Calculated properties

| crystal | system | functional | remark | relaxation energy (charge -1, from the geometry of charge 0) [eV] |
|---|---|---|---|---|
| cubic Y2O3 | Sb_Y center, at the Y site with 6 O neighbors (average distance 2.28 Å), spin moment 0 μB in the 0 charge state and 1 μB in the -1 charge state, with the 0 charge state in a metastable structure | HISS | one charge is never the lowest (negative U); from an extrapolated curve; such values missed their lab check | 2.39 |